Simulation summary

r²SCAN+rVV10//rev-vdW-DF2 gives the reaction Zr(MeCp)2(CH3)* → Zr(MeCp)2* + CH3* on Si-terminated ZrSi2(021) (axes c < a < b) (remark: the same calculation in rev-vdW-DF2 missed its lab check; the barrier may be too low, as DFT didn't follow the whole path) an energy barrier for the surface reaction from the adsorbed initial state of 0.57 eV.
RPBE on rescaled r²SCAN geometries predicts that a free-standing 3.95 nm thick (110) film of OsSi in Pm-3m (19 atomic layers, 300 K, current along [1-10]) (remark: not checked against measurements) has a ballistic conductance per unit width of 19.8 G₀/nm, a G_ballistic/A of 0.384 ×10¹⁵ S/m², a ballistic conductance per unit area relative to bulk of 0.800 and a bulk-normalized conductivity (CRTA, same τ as bulk) of 0.547.
HSE06 ΔSCF on r²SCAN geometries gives a Ga atom (neighbours O at 1.82, 1.83, 1.87 and 1.89 Å; nearest metal Zn at 2.63 Å) in amorphous Ga-Zn oxide (Ga:Zn = 1:5) (defect-free, quenched sample 5) (remark: not checked against measurements; a learned potential made the glass) a ΔBE(Ga 2p) relative to the Ga mean in the defect-free film of 0.02 eV.
r²SCAN on r²SCAN+rVV10 geometries gives a Cl atom (in Cl4Mo; bonded to Mo, and to Ni of the surface; one of 2 alike) of the adsorbed product of the step MoCl5 → MoCl4* + Cl* on bare Ni(111) (coverage 1.20 per nm²) (remark: the product may have lower forms) an atoms-in-molecules (AIM) charge on Cl in the ground state of -0.55 e, a QTAIM charge of Cl in the presence of the core hole, including the hole's charge of -0.03 e and a core-hole-induced increase in the adsorbate's Bader electron count (overestimates CT) of 0.68.